1. titanium vanadium ruthenium nitride TiV2RuN4 (#164): r2SCAN bulk resistivity at room temperature 43.3 μΩ-cm
2. Ta2GeSi3 (#8), at the lattice parameters of W2GeSi3: PBEsol bulk resistivity at room temperature 8.5 μΩ-cm [experimental value: unstrained TaGe0.5Si1.5 (alloy, P6222): resistivity = 73 μΩ cm (298 K)]
3. hafnium tantalum titanium nitride HfTaTi2N4 (#25): PBEsol bulk resistivity at room temperature 21.6 μΩ-cm
4. W-Ru-Ir compound WRu2Ir (#63): r2SCAN bulk resistivity at room temperature 16.9 μΩ-cm